According to DFT (PBEsol), GeSiN2O in Cc, monoclinic has a static dielectric constant of 6.8. At the DFT (PBEsol) level, HfGe2Si3N8 in Pm, monoclinic (+1.6% biaxial strain in the (100) plane, other dimensions held) shows a mean distance to the nearest neighbour of 1.794 Å, a shortest distance from Hf to its first shell of neighbours of 1.968 Å and a longest distance from Hf to its first shell of neighbours of 2.047 Å. At the vdW-DF-cx level, Ge3BiGaTe6 in R3m, rhombohedral (remark: doubtful: the average over energy may be far from the value at the Fermi level itself, and can even change the other way) shows a density of states within about 0.4 eV of the Fermi level of 0.356 states/eV per atom. At the DFT (PBEsol) level, AlGa2InSb4 in Pmm2, orthorhombic (-2.25% biaxial strain in the (100) plane) shows a longest distance from Sb to its first shell of neighbours of 2.772 Å and a strain normal to the (100) plane of 1.609 %.